Simulation summary

We ran PBEsol on CaRh3Ge2 (P6/mmm, #191) (remark: without LO-TO splitting) and found that its highest Γ-point phonon frequency is 292 1/cm.

When PbMg2Se2Te (P3m1, #156) is calculated with SCAN+rVV10, the formation energy is -1.0 eV atom⁻¹.

When Ba2RuAu (R3m, #160) is calculated with r2SCAN, the mean atomic volume is 39 Å³/atom.

We ran r2SCAN+rVV10 on HfNbC2 (P4/mmm, #123) and found that its near-Fermi-level density of states (DOS, window half-width ≈ 0.2 eV) is 0.280 states/eV per atom and its mean Fermi speed is 7.593 10⁵ m/s.

When LuCl3 (Pmmn, #59) is calculated with rev-vdW-DF2, the energy at which optical absorption first reaches 10 per micrometre is 4.228 eV, the power reflection coefficient at 589 nm is 11.39 %, the index of refraction at 589 nm is 2.019, the Im(ñ) at 589 nm is 0.000, the index of refraction at 193 nm is 2.180 and the Im(ñ) at 193 nm is 0.662.

When Pu3Al (P4mm, #99) (+3.6% equibiaxial strain in (001)) is calculated with PET-OMat-S (machine-learned potential), the mean atomic volume is 22 Å³/atom.

We ran HSE06 on BaGe4O9 (P321) and found that its computed E_g (direct) is 5.225 eV.

We ran HSE06+BSE on ordered Ba0.25Ca0.75O (Cmmm, #65) (at p = 4.5 GPa) and found that its 589 nm refractive index with excitonic contributions included is 2.019.

When C10F4N4S4 (P2_1/c, #14) is calculated with HSE06+D3(BJ), the computed E_g (direct) is 2.144 eV.

We ran r2SCAN on Y2NiGe6 (Amm2) (remark: doubtful: the k-mesh, or the interpolation on it, may be too coarse) and found that its near-Fermi-level density of states (DOS, window half-width ≈ 0.2 eV) is 0.239 states/eV per atom.

When C4F6 (R-3m, #166) (at p = 4.5 GPa) is calculated with HSE06+D3, the mean atomic volume is 11 Å³/atom.

When Y3IrCuNiAl3 (P-62m, #189) is calculated with LDA, the near-Fermi-level density of states (DOS, window half-width ≈ 0.4 eV) is 0.788 states/eV per atom.

We ran r2SCAN on NbAu5 (Cmmm, #65) (+1% equibiaxial strain in (001)) and found that its lattice parameter a is 4.437 Å, its cell parameter along the b axis is 12.10 Å, its cell length c is 3.960 Å, its calculated density is 16.84 g/cc, its average nearest-neighbor distance is 2.799 Å and its minimum first-shell distance around Nb is 2.800 Å.

We ran PBEsol on Ru6Al5P (Immm, #71) and found that its near-Fermi-level density of states (DOS, window half-width ≈ 0.4 eV) is 0.585 states/eV per atom, its G_Hill is 119.0 GPa, its Young's modulus (Voigt–Reuss–Hill average) is 304.6 GPa, its ν_H is 0.280, its longitudinal sound velocity v_l (polycrystalline) is 6.855 km s⁻¹ and its S-wave velocity of the polycrystalline material is 3.791 km s⁻¹.

We ran r2SCAN on Cu2HPS4 (P1) (remark: doubtful) and found that its reciprocal of the direction-averaged inverse hole effective mass is 0.699 m0.

When L21 ZrCo2Al is calculated with r2SCAN, the bulk modulus B_0 is 169 GPa.

We ran PBEsol on cubic BaMoO3 and found that its near-Fermi-level density of states (DOS, window half-width ≈ 0.4 eV) is 0.385 states/eV per atom.

When SnGeSe3 (P-31m, #162) is calculated with LDA, the near-Fermi-level density of states (DOS, window half-width ≈ 0.2 eV) is 0.372 states/eV per atom.

We ran MS1 on Li3GaTe4 (I-42m) and found that its near-Fermi-level density of states (DOS, window half-width ≈ 0.2 eV) is 0.427 states/eV per atom.

When Sc5BiSe4 (Immm) is calculated with SevenNet-0 (machine-learned potential) (remark: without LO-TO splitting), the highest Γ-point phonon frequency is 242 1/cm.

We ran MACE-MPA-0 (machine-learned potential) on Ti2Co8NiGa (P3m1, #156) and found that its C44 is 46.09 GPa, its ν_H is 0.354, its longitudinal sound velocity v_l (polycrystalline) is 5.763 km s⁻¹, its S-wave velocity of the polycrystalline material is 2.740 km s⁻¹ and its θ_D from elastic constants is 399.1 K.

We ran HSE06+D3(BJ) on C20H20S2 (P-1) (at 2 GPa) and found that its computed E_g (direct) is 3.293 eV.

When ZrWMn4 (F-43m, #216) is calculated with r2SCAN-L, the computed band gap is 0.0 eV.

We ran PET-OMat-S (machine-learned potential) on MgCd6S7 (R3m, #160) (-0.75% equibiaxial strain in (0001)) and found that its energy relative to the unstrained structure is 0.771 meV per atom and its mean biaxial stress (tension positive) is -0.667 GPa.